According to LAK with a full core hole on r²SCAN geometries, an O atom (neighbours Zn at 1.93 Å (which has 4 O), Zn at 1.95 Å (4 O), Zn at 2.17 Å (4 O), In at 2.20 Å (5 O); 2.61 Å from the defect) at an O vacancy (charge +2; the missing O was bonded to 1 In and 3 Zn; nearest metals In at 1.9 Å, Zn at 2.2 Å, Zn at 2.6 Å, Zn at 3.0 Å and Zn at 3.3 Å) in amorphous InZnO_x (In/Zn = 1/1) (1 eV broadening, energies calibrated against the measured ZnO peak) (remark: such values missed their lab check; a learned potential made the glass; includes a lasting rearrangement of the glass) has an O K-edge absorption onset at a cross section of 0.25 Mb of 531.53 eV, an intensity-weighted mean energy of the O K-edge absorption (528–548 eV) of 538.44 eV, an E_peak (O K-edge XAS, peak 1 of 4) of 534.8 eV, a photon energy of O K-edge absorption peak 2 of 4 of 537.2 eV, a position of the 3rd of 4 oxygen K-edge X-ray absorption peaks of 543.3 eV and an energy of the 4th of 4 peaks in the oxygen K-edge X-ray absorption spectrum of 546.4 eV.
According to HSE06 hybrid DFT, a Si vacancy near the interface of HfO2/SiO2 on Si0.75Ge0.25(001) pseudomorphically strained to Si (7.3 Å into the Si0.75Ge0.25 from interface 4, the lower (001) face of Si0.75Ge0.25 against SiO2, at a site bonded to 1 Ge + 3 Si, Fermi level at the VBM of Si0.75Ge0.25, against Si) (remark: one site in one model; includes a wider rearrangement of the stack; not converged with the cell's size; not checked against measurements) has an E_f (q = -1) of 3.94 eV.